| compound | symmetry | method | remark | result |
|---|---|---|---|---|
| BiMgSc | #129 | DFT (r2SCAN) | - | a-axis lattice constant 4.593 Å; c 7.247 Å; mass density 6.044 g/cm^3; average nearest-neighbor distance ⟨d$_{NN}$⟩ 2.987 Å |
| AlAu$_{4}$GaLa$_{2}$Zn$_{2}$ | #21 | DFT (r2SCAN) | doubtful: the k-mesh, or the interpolation on it, may be too coarse | a-axis lattice constant 6.224 Å; c 6.106 Å; shortest center-to-vertex distance in the La coordination polyhedron 3.341 Å |